Computed values

According to HSE06 on r2SCAN+rVV10 geometries, Li/Ti co-substituted wurtzite GaN with cation-site fractions of 12.5% Li and 25% Ti (cell relaxed to zero stress, single Ga$_{30}$Ti$_{12}$Li$_6$N$_{48}$ SQS, lowest-energy polarization inversion path found with no imposed uniformity, 48 f.u.) has a theoretical bandgap energy (at the transition state) of 2.6 eV.
At the r2SCAN+rVV10 level, the ligand transfer F* + MoO2Cl2 → Cl* + MoO2FCl, which hands Cl to a top La atom (originally bonded to 9 F) on (0001) LaF$_3$ (1.33 nm² surface cell) (remark: not checked against measurements) shows an E$_{ads}$ of the reactant prior to reaction (more negative = stronger binding) of -1.39 eV.
At the transition-state theory on rev-vdW-DF2 on r2SCAN+rVV10 geometries level, one O atom interacting with a free-standing 1H-WSe$_2$ monolayer containing one V_Se on its top face (remark: not checked against measurements; a lower site may be missing; the highest hop lies on one face, not in the crossing; rough, by a factor of ten or more; no tunnelling) shows a log10 of the rate of crossing the barrier through the sheet in s⁻¹, from where it lands from above, 25 °C of -90.8 and a log10 of the rate of crossing the barrier through the sheet in s⁻¹, from where it lands from above, 400 °C of -32.6.
According to binary-encounter-Bethe (BEB) theory on G0W0 levels//ωB97X-D3(BJ), gaseous BMe3(PH3) (name: trimethyl(phosphine)boron) (remark: this method missed its lab check) has a peak value of the total electron ionisation cross-section Q$_{ion}$ of 17.6 Å².
At the LAK on r2SCAN geometries level, an O atom (bonded to 1 In, 1 Ga and 2 Zn; 3.21 Å from the defect) at an O vacancy (charge 0; the missing O was bonded to 2 Ga and 1 Zn; nearest metals Ga at 1.0 Å, Ga at 2.0 Å, Zn at 2.4 Å, Zn at 3.1 Å and Zn at 3.6 Å) in amorphous mixed oxide of indium, gallium and zinc in the atomic proportions 1:3:6 (remark: such values missed their lab check; a learned potential made the glass; the sign means little, as η is near 1) shows a ¹⁷O QCC (C_Q) of -2.60 MHz.
At the ωB97M-V/SMD//B3LYP-D4 with 12 explicit outer waters level, the aqueous equilibrium [Cd(H2O)7]²⁺ + C10H12N2O8⁴⁻ ⇌ [Cd(C10H12N2O8)(H2O)]²⁻ + 6 H2O (ligand, in any protonation state: ethylenediaminetetraacetate) (remark: this method missed its lab check; the method's mean absolute error on like measurements is 2.5 log units) shows a binding constant expressed as log10 K at 25 °C of 28.3 and a Δ$_r$G⦵(25 °C) of -161.3 kJ mol⁻¹.
At the ωB97X-D3(BJ) level, the gas-phase oxidative addition Ir(hfac)(CO)$_2$ + CH$_3$CH$_2$I → Ir(C$_2$H$_5$)(hfac)I(CO)$_2$ (hfac: hexafluoroacetylacetonate) shows a q$_{Hirshfeld}$(Ir) in the first reactant of 0.10 e, a length of the reacting C–I bond in the second reactant of 2.13 Å, a Mayer bond order of the reacting C-I bond in the second reactant of 1.03 and a Hirshfeld charge of the reacting C atom in the second reactant of -0.08 e.
According to rev-vdW-DF2, the band of the bend of CH bonded to two C and Ru (mixed with the bend of OH bonded to two Ir; the 7th highest in wavenumber of 7 such; one mode per cell) at the reacting site after the step RuCp2 → C10H9Ru* + H* (RuCp2 dissociates at a C-H bond of a ring) on (2×2)-O/Ir(111), 0.25 ML in fcc hollow sites (cell area 1.0 nm²) (remark: not checked against measurements; the product may have lower forms) has an out-of-plane IR intensity per cell of 3.3 km/mol.
According to PBEsol on HSE06 geometries, a complex of a carbon substitutional on oxygen and a silicon substitutional on aluminum (CO–SiAl) in alpha-aluminum(III) oxide in R-3c (charge 0, spin 1/2, about C1 symmetry, nucleus: Al with 5 O at 1.86 to 2.04 Å and 1 C at 2.00 Å, 2.0 Å from the atom with the most spin) (remark: the isotropic part lacks core polarization) has an isotropic hyperfine parameter a for ²⁷Al of 32.9 MHz and a ²⁷Al anisotropic hyperfine constant b (A∥ = a + 2b) of 4.73 MHz.
At the r2SCAN on r2SCAN+rVV10 geometries level, P3̅m1 HfS$_2$ with Cl at 1.7×10²¹ cm⁻³ on 5.56% of S sites (bulk layered phase, periodic dopants (q = 0), cell fixed to the undoped r2SCAN+rVV10 lattice) (remark: not checked against measurements) shows a Δ(E$_F$ − E$_{CBM}$) on switching on spin-orbit coupling for the pristine host in the rigid-band approximation (RBA) at the same n-type carrier density of 0.000 eV.
At the GGA-PBEsol level, the band of the antisymmetric Hf-O stretch of OH bonded to two Hf (one mode per cell) at the reacting site after the step O-H* + HfI4 → O-HfI3* + HI on hydroxylated (-111) surface of monoclinic HfO$_2$ with 2.3 terminal OH/nm² and 2.3 bridging OH/nm² (cell area 1.3 nm²) (remark: not checked against measurements; the product may have lower forms; less sure, as it couples to atoms that were held) shows an out-of-plane IR intensity per cell of 0.3 km/mol.
According to ωB97M-V/C-PCM//B3LYP-D4 with no outer waters and a literature proton hydration energy, the aqueous equilibrium [Cd(C4H5O6)(H2O)6]⁺ ⇌ [Cd(C4H4O6)(H2O)5] + H2O + H⁺ (ligand, in any protonation state: L-tartrate) (remark: the same calculation in ωB97M-V/SMD missed its lab check) has an ionisation constant pKa at 25 °C of 0.8.